At the r2SCAN+rVV10 level, rock-salt GaN with 12.5% Hf substitution and 4.17% compensating cation vacancies (both per cation site) (stress-free, one quasi-random Ga40Hf6N48 cell) (remark: not checked against measurements) shows a lattice parameter a of 4.273 angstrom.
According to PBEsol (partly with r2SCAN force constants) + T-matrix and Boltzmann transport, Si_i in alpha-Al2O3 (charge +4, no free-carrier scattering, 1e20 defects/cm³, averaged over directions) (remark: the same calculation in r2SCAN missed its lab check on dopants that give free carriers; the defect's scattering is probably a little low) has a κL at 200 K of 42.9 W/m-K, a κL at 400 K of 19.6 W/m-K and a κL at 600 K of 13.5 W/m-K.
At the r2SCAN on r2SCAN+rVV10 geometries level, a C atom (in C5H2F6O2; bonded to O and 2 C, and to Si of the surface) of reacted hexafluoroacetylacetone (enol) (inserted into a surface Si-Si bond) on Si(100)-2×1 surface saturated with H–Si–Si–OH dimers, all oriented the same way within a row (coverage 0.85 per nm²) (remark: other products may be lower) shows a net Bader charge of the carbon atom in the ground state of 0.01 e, a Bader charge of C with the core hole (hole charge included) of -0.69 e and an increase in the adsorbate's Bader electron population with the core hole (an overestimate of the charge transfer) of 0.32.
At the r2SCAN level, an O atom (neighbours Ga at 1.87 Å (which has 4 O), Ga at 2.04 Å (5 O), Zn at 2.24 Å (5 O), In at 2.25 Å (6 O), Zn at 2.48 Å (3 O); 3.72 Å from the defect) at an O vacancy (charge 0; the missing O was bonded to 1 In and 2 Zn; nearest metals Zn at 1.4 Å, In at 1.7 Å, Zn at 1.8 Å, In at 3.2 Å and Zn at 3.5 Å) in a-InGaZnO4 model prepared by cooling at 270 K/ps (remark: such values missed their lab check; a learned potential made the glass; the structure isn't a minimum in HSE06) shows a ¹⁷O quadrupole coupling constant (C_Q) of 3.82 MHz and an asymmetry ηQ of the quadrupole coupling tensor of 0.45.
At the r2SCAN ΔSCF on HSE06 geometries level, a Hf atom (bonded to 7 O at 2.04 to 2.26 Å; 6.3 Å into the monoclinic HfO2 from the interface) in a stack of monoclinic HfO2(001) slab supported on non-crystalline SiO2 (remark: atoms' shifts narrowly missed their lab check; one small model of the interface; the frozen core made Hf's shifts 21% too large in test molecules) shows a ΔEB(Hf 4f) relative to the average inside monoclinic HfO2 of 0.00 eV.
At the RPBE on r2SCAN geometries level, an Na atom dissolved interstitially in amorphous Cu50Ta50 (relaxed from the largest voids, mean over sites) (remark: not checked against measurements; a learned potential made the glass) shows a solution energy relative to bulk Na of 2.40 eV.
At the r2SCAN level, near-interface oxygen vacancy in a-Al2O3/a-InGaZnO4 (3.9 Å into the amorphous InGaZnO4 from interface 2, at a site bonded to 3 Ga + 1 Zn) (remark: one site in one model; not converged with the cell's size; an unsure charge correction; a lower structure may be missing; the same calculation in HSE06 missed its lab check) shows a disproportionation energy U_eff for 2 D^q → D^(q+1) + D^(q−1), q = +1 of -1.14 eV.
At the TASK on r2SCAN geometries level, Y-substituted InGaZnO4 (R3m, 25% of the Zn sublattice, 3.1×10²¹ cm⁻³) (crystal with Ga and Zn in separate layers, periodic array of neutral dopants, at the undoped r2SCAN lattice, no spin-orbit coupling) (remark: not checked against measurements) shows a folding-corrected band slope dE/dk at the Fermi surface relative to the undoped band's of 1.01, an unfolded-band spectral weight at kF of 94 %, an Y-derived fraction of the band at the Fermi level EF of 2.4 % and a projected weight of the undoped band on the atom to be replaced, at the Fermi surface of 1.9 %.